First-principles data

When Pb-doped polar orthorhombic ZrO2 (Pca2₁) with Pb on 3.12% of cation sites and charge-compensating vacancies on 1.56% of O sites (σ = 0, single SQS configuration, Zr31PbO63) is calculated with HSE (remark: not checked against measurements), the Hill bulk modulus is 194 GPa and the Hill shear modulus is 102 GPa.
We ran ωB97X-D3(BJ) on gaseous FeCl2(CO)4 (name: tetracarbonyldichloroiron) and found that its Fe-Cl distance (center to ligand) is 2.272 Å, its Fe-C distance (center to ligand) is 1.877 Å, its smallest C-Fe-C angle is 90 degrees, its largest C-Fe-C angle is 180 degrees, its C-Fe-Cl angle is 90 degrees and its Cl-Fe-Cl angle is 180 degrees.
We ran detailed balance with unit sticking on RPBE//rev-vdW-DF2 on CH3 adsorbed on the Ru (0001) facet (remark: the same calculation in rev-vdW-DF2 missed its lab check on binding energies) and found that its log10 of the desorption rate constant in s⁻¹ (200 °C) is -1.7, its log10 of the desorption rate constant in s⁻¹ (300 °C) is 1.5 and its log10 of the desorption rate constant in s⁻¹ (400 °C) is 3.7.
We ran ωB97M-V//ωB97X-D3(BJ) on the gas-phase dissociation AlMe(dmae)⁻ → Al(dmae) + CH3⁻ (dmae: 2-dimethylaminoethoxo) (remark: not checked against measurements) and found that its dissociation energy at 0 K is 2.08 eV.